First-principles data

cubic In₄SnTe₄ (Pa3̄, cubic); HSEsol; CBM effective mass: 0.10 m₀
rhombohedral CdPb₃S₃Se (R3m, rhombohedral); r²SCAN; CBM effective mass: 0.27 m₀